We ran r2SCAN+SOC on the (100) facet of AuSn5Sb4 (space group No. 139) (8.5 Å film) and found that its WF is 4.76 eV.
We ran SCAN+rVV10 on a film, in (001) orientation, of TaNb2 (about 10 Å thick, with Ni for the outermost Nb) (remark: doubtful: the cell isn't fully relaxed) and found that its WF is 4.77 eV.
We ran DFT-PBEsol on the (100) facet of ZrRhPdAl (space group No. 119) (8.3 Å film) and found that its WF is 4.03 eV.
When the (10-10) facet of La2Sc (space group No. 155) (5.3 Å film) is calculated with DFT-PBEsol, the WF is 3.15 eV.
We ran DFT-r2SCAN on the (110) facet of Zr5Zn (space group No. 123) (8.9 Å film) and found that its WF is 3.98 eV.
When the (10-10) facet of RuRh2Ga3 (space group No. 164) (11.0 Å film) is calculated with DFT-HSE06, the WF is 4.48 eV.
When the (110) facet of Au3Cu2 (space group No. 139) (6.0 Å film) is calculated with DFT-PBEsol, the WF is 5.12 eV.
When the (010) facet of Pd4Ni2Ge2Si (space group No. 38) (21.7 Å film) is calculated with N12, the WF is 4.27 eV.
When the (101) facet of NbV4Mn5 (space group No. 123) (8.5 Å film) is calculated with DFT-HSE06, the WF is 3.95 eV.
When the (11-20) facet of HfInSe2 (space group No. 160) (5.4 Å film) is calculated with MS0, the WF is 4.11 eV.
We ran BEEF-vdW on the (010) facet of Pt3Cu2In (space group No. 65) (18.1 Å film) and found that its WF is 4.93 eV.
When the (001) surface of NbIr2 (space group I41/amd) (18.0 Å film) is calculated with DFT-PBEsol, the WF is 4.96 eV.
When the (11-20) facet of Ti4SnC2P (space group No. 187) (4.7 Å film) is calculated with r2SCAN+D3(BJ)-ATM, the WF is 3.89 eV.
When the (110) facet of Sc2RuIn (space group No. 123) (4.6 Å film) is calculated with DFT-PBEsol, the WF is 4.03 eV.
We ran r2SCAN+D4 on the (100) facet of AgAl3 (space group No. 129) (8.6 Å film) and found that its WF is 4.06 eV.
We ran MVS on the (110) facet of CaYS2 (space group No. 123) (11.0 Å film) (remark: doubtful) and found that its WF is 1.82 eV.
When the (10-10) facet of Hf2Mn3Ga (space group No. 194) (8.5 Å film) is calculated with DFT-PBEsol, the WF is 4.09 eV.
When the (001) facet of Ti4Pd4Au3 (space group No. 139) (15.7 Å film) is calculated with DFT-PBEsol, the WF is 4.97 eV.
When the (10-11) facet of ZrTa2Ir2Ga2 (space group No. 166) (7.4 Å film) is calculated with DFT-HSE06, the WF is 4.56 eV.
When the (110) facet of Ni3AsS (space group No. 26) (9.5 Å film) is calculated with DFT-r2SCAN, the WF is 4.88 eV.
We ran DFT-r2SCAN on the (100) facet of BaPd2InAl (space group No. 129) (6.8 Å film) and found that its WF is 3.41 eV.
We ran DFT-HSE06 on the (100) facet of ScNiAlN (space group No. 129) (8.3 Å film) and found that its WF is 3.57 eV.
When the (100) facet of Ca2Pd2Bi (space group No. 15) (14.6 Å film) is calculated with DFT-r2SCAN, the WF is 2.88 eV.
When the (010) surface of NbMo4 (space group Fmmm) (6.7 Å film) is calculated with r2SCAN+SOC, the WF is 4.70 eV.